1T-tin(IV) sulfide, (0001) biaxial strain, ε = +1% by DFT-LDA => total energy per atom referenced to zero strain 1.939 meV atom⁻¹, average in-plane stress (tensile positive) 1.456 GPa
trigonal AlBNP (space group P3m1), +2.4% (0001) biaxial strain, out-of-plane dimension fixed by PET-MAD-S 1.6 (machine-learned potential) => total energy per atom referenced to zero strain 16.86 meV atom⁻¹, average in-plane stress (tensile positive) 9.351 GPa
gallium(III) arsenide (GaAs), (001) biaxial strain, ε = -4.5% by MS2 => total energy per atom referenced to zero strain 37.65 meV atom⁻¹, average in-plane stress (tensile positive) -7.030 GPa
α-quartz silicon dioxide, (0001) biaxial strain, ε = +1.2% by non-SCC DFTB (tight binding) => total energy per atom referenced to zero strain 0.801 meV atom⁻¹, average in-plane stress (tensile positive) 0.859 GPa